amorphous In-Ga oxide (In:Ga = 3:1), O atom (neighbours Ga at 1.95 Å (which has 6 O), In at 2.00 Å (4 O), In at 2.08 Å (5 O)), defect-free, quenched sample 5, 1 eV broadening, energy scale calibrated to ZnO's measured peak
functional: LAK with a full core hole on r²SCAN geometries
remark: such values missed their lab check; a learned potential made the glass
position of the 5th of 5 absorption peaks at the O K edge: 544.2 eV

formation of HfF₃ and SiCl₃F from HfF₄ and SiCl₃ via gas-phase abstraction
functional: transition-state theory with Eckart tunneling on CCSD(T)//ωB97X-D3(BJ)
remark: not checked against measurements; part of the path wasn't followed, so the barrier may be higher; strong spin-orbit coupling is left out; its basis overbinds saddles with such heavy atoms, so the barrier is probably too low
decadic logarithm of the reaction rate constant in cm³ per molecule per second at 100 °C in the high-pressure limit: -17.9
decadic logarithm of the reaction rate constant in cm³ per molecule per second at 200 °C in the high-pressure limit: -17.2
decadic logarithm of the reaction rate constant in cm³ per molecule per second at 300 °C in the high-pressure limit: -16.7
decadic logarithm of the reaction rate constant in cm³ per molecule per second at 400 °C in the high-pressure limit: -16.4

AlN(101̄0) with 1 ML NH₂ atop surface Al and 1 ML H atop surface N (one per site), band of the bend of NH bonded to Al and Si (one mode per cell) at the reacting site after the step N-H* + SiMe3(NMe2) → N-SiMe3* + HNMe2, 0.9 nm² cell
functional: PBEsol
remark: the product may have lower forms
harmonic normal-mode frequency: 1157 cm⁻¹

diffusion of the pair of substitutional Sb and a vacancy on Si sites along the (103)[010] symmetric tilt grain boundary in C11b WSi2
functional: PBEsol
remark: not checked against measurements
E_segr vs the same defect in bulk WSi₂ (<0 = bound): -1.07 eV

amorphous indium-zinc oxide (1:3 In:Zn), Zn atom (bonded to 4 O at 1.93 to 2.07 Å), defect-free, quenched sample 5
functional: r²SCAN with semicore states
remark: such values missed their lab check; a learned potential made the glass
⁶⁷Zn NQCC (C_Q): 22.2 MHz

Si vacancy near the interface of nitridated SiO₂ with the polar faces of 4H-SiC, 3.2 Å into the 4H-SiC from interface 1, the Si face, (0001), of 4H-SiC against nitrided SiO2, at a site bonded to 4 C
functional: HSE06
remark: one site in one model; the defect moves or rebonds away from this site; a broken-symmetry spin state; this method missed its lab check
thermodynamic transition level ε(0/-2) relative to the 4H-SiC valence band maximum: 2.16 eV
ε(0/-2) relative to the conduction band minimum of 4H-SiC, measured downward: 0.98 eV
E(0/-2) − E_V, with E_V of amorphous SiO₂: 4.68 eV
E_C − E_t (0/-2, a-SiO₂): 2.79 eV

Mo(NH₂)₂F₄ + NH₃ → Mo(NH₂)₃F₃ + HF (gas-phase protonolysis)
functional: PBE0-D3(BJ)//ωB97X-D3(BJ)
remark: the same calculation in ωB97M-V missed its lab check on transition metals' reaction enthalpies
ΔH_r(T = 298 K): 28.9 kJ mol⁻¹

Si₃N₄/Al₀.₂₅Ga₀.₇₅N stack with interfaces on the polar Al₀.₂₅Ga₀.₇₅N faces, Al atom (bonded to 3 N at 1.85 to 1.89 Å; 2.0 Å from the defect's centre; 5.8 Å into the Al0.25Ga0.75N from the interface at the metal face (0001) of Al0.25Ga0.75N) at an N vacancy (charge +1; 5.8 Å into the Al0.25Ga0.75N from the interface at the N face (000-1) of Al0.25Ga0.75N) in a stack
functional: HSE06 ΔSCF
remark: atoms' shifts narrowly missed their lab check; one small model of the interface; the frozen core made Al's shifts 12% off in test molecules
Al 2p BE shift (reference: mean line position inside defect-free Al₀.₂₅Ga₀.₇₅N): 0.62 eV

m-zirconium(IV) oxide, Ag_Zr center, net spin 0 μB at charge -1 and 1 μB at charge -2
functional: HISS
remark: such values missed their lab check
photoluminescence linewidth at 0 K for recombination of a conduction-band electron with the defect in charge state -1: 0.57 eV

amorphous In-Zn oxide (In:Zn = 1:5), H atom (neighbours Zn at 1.67 Å (which has 3 O), Zn at 1.69 Å (3 O); nearest O at 2.57 and 2.61 Å) at an O vacancy holding one H (charge +1; as H on metal; the missing O was bonded to 4 Zn; nearest metals Zn at 1.9 Å, Zn at 2.0 Å, Zn at 2.2 Å, Zn at 2.3 Å and Zn at 2.7 Å)
functional: LAK on r²SCAN geometries
remark: such values missed their lab check, which had only other elements; a learned potential made the glass
²H quadrupole coupling C_Q (eQV_zz/h): 0.057 MHz
EFG asymmetry parameter η: 0.57

a bilayer of GaSe-type GaInTe2 (Te-In-Ga-Te from the bottom) on GaSe-type GaInTe2 (Te-Ga-In-Te from the bottom) in AbbA AbbA stacking, sites lettered from the bottom, anions in capitals
functional: HSE06-D3(BJ) on r²SCAN+rVV10 geometries
remark: not checked against measurements; sensitive to the layer spacing, which this method didn't relax
relative stacking energy (AbbA BccB set to zero): 158.52 meV per unit cell

SiC (polytype 3C, space group F-43m, dopant Ti, C-site dopant occupancy 3.12%, concentration 1.5×10²¹ cm⁻³), periodic array of neutral dopants, at the undoped r2SCAN lattice, site symmetry 3m, no spin-orbit coupling
functional: LAK on r²SCAN geometries
remark: not checked against measurements
calculated mean energy of the second-lowest Ti d level in the gap (above the valence band edge): 2.03 eV
calculated bottom of the second-lowest Ti d level in the gap (above the valence band edge): 1.66 eV
calculated top of the second-lowest Ti d level in the gap (above the valence band edge): 2.15 eV
filling of the second-lowest Ti d level in the gap: 100 %
share on Ti of the second-lowest Ti d level in the gap: 44 %

bimolecular gas-phase abstraction step Br + Al(CH₃)₃ → Al(CH₂)(CH₃)₂ + HBr
functional: ωB97X-D3(BJ)
entropy change of the reaction at 298 K and 1 bar: 32.1 J/(mol K)
reaction zero-point energy change ΔE_ZPE: -16.3 kJ mol⁻¹

cubic dysprosium sesquioxide, As_O center, in the growth that favours it most, with chemical potentials relative to the elements of 0 eV for As and -3.94 eV for O
functional: r²SCAN with HSE06 band edges
remark: an unsure finite-size correction; the guest's 4f shell is frozen; not checked against measurements
ΔE_f(q = +7) with the Fermi energy at the VBM: -7.59 eV
ΔE_f(q = +6) with the Fermi energy at the VBM: -6.59 eV

gaseous AsMe2(OtBu), name: (tert-butoxy)dimethylarsine
functional: ωB97M-V without VV10//ωB97X-D3(BJ)
μ_tot: 0.55 D

InAs(110) clean surface, reaction H2O(g) → OH* + H* (dissociative adsorption; OH goes to the In atom and H to the As atom) at two bonded surface atoms (bare In and bare As), 1.57 nm² cell
functional: transition-state theory on ωB97M-V//r²SCAN+rVV10
remark: r2SCAN+rVV10 missed its lab check on barriers
base-10 logarithm of the per-site rate (s⁻¹, per free site) of barrier crossing from the gas at 1 Torr and 400 °C: -3.4
base-10 logarithm of the per-site rate (s⁻¹, per free site) of barrier crossing from the gas at 1 Torr and 550 °C: -2.2
base-10 logarithm of the per-site rate (s⁻¹, per free site) of barrier crossing from the gas at 1 Torr and 700 °C: -1.4
log10 k (s⁻¹) for barrier crossing from the adsorbed state, 400 °C: 1.0
log10 k (s⁻¹) for barrier crossing from the adsorbed state, 550 °C: 3.2
log10 k (s⁻¹) for barrier crossing from the adsorbed state, 700 °C: 4.7